Task: estimate the RPBE on r2SCAN geometries result for one impact of a neutral 25 eV Ar atom on chlorinated monoclinic HfO2(-111), with 2.3 terminal Cl and 6.9 bridging Cl per nm² (incident along the normal, aimed at a point 0.1 Å from the highest atom, which is Cl, on a line that passes 0.07 Å from Cl 2.1 Å above the top and 0.70 Å from Hf 0.2 Å below the top, slab at 0 K) (remark: not checked against measurements; one trajectory, not a mean).
Answer: post-impact energy of the relaxed slab and all species leaving it, kinetic energy excluded, with respect to the original slab and the isolated projectile 1.40 eV